First-principles data

crystal, space group, case, method, result, experiment
InBNSb, "R3m, No. 160", -, r2SCAN, D(E) averaged from about 0.4 eV below to about 0.4 eV above E_F 0.098 states/eV per atom, -
RhCo2(001) slab, "Immm, No. 71", 11.5 Å thick film, PBEsol, workfunction 4.50 eV, -
C40 chromium disilicide(0001) slab, -, 10.5 Å thick film, HSE06, electron affinity 3.90 eV, -
potassium hydride (KH), "Fm-3m, No. 225", "(110) surface plane, 7.9 Å thick film", PBEsol, ionization potential 3.40 eV, -
sodium iron arsenide (NaFeAs), "P4/nmm, No. 129", -, PBEsol, unit-cell parameter a 3.869 Å; c lattice constant 6.858 Å, "a = 3.949, c = 7.04 Å (anti-PbFCl structure, Na-deficient)"
GaAl2P2As, Imm2, "(010) surface, 17.8 Å film", HSE06@PBE, electron affinity 4.02 eV, -
Co3NiSi8, "Cmmm, No. 65", -, PBE, D(E) averaged from about 0.4 eV below to about 0.4 eV above E_F 0.268 states/eV per atom, -
alpha-WB, I41/amd, -, r2SCAN, ΔH_f -0.37 eV atom⁻¹, "formation enthalpy -63 kJ/mol, or -0.326 eV/atom (α, tetragonal Bg α-MoB-type, 298 K)"